Calculated properties

zero-bias junction of FE Hf₀.₅Zr₀.₅O₂(001) (Pca2_1) with Ti-terminated TiB₂(0001) on both sides, 8 cation planes thick, ordered alloy, AlB2-type TiB2 strained to fit the film, abrupt single-domain model, polarization counted from cubic fluorite, polarized from bottom to top, with one O moved from the film's outermost layer into the electrode at the top interface, one per 79 Å², neutral cell, planes counted from the interface that the polarization points away from by r2SCAN+rVV10 (remark: not checked against measurements) → ΔE_band relative to EF at cation plane no. 7 (defective − defect-free) 0.41 eV, ΔE_band relative to EF at cation plane no. 8 (defective − defect-free) 0.17 eV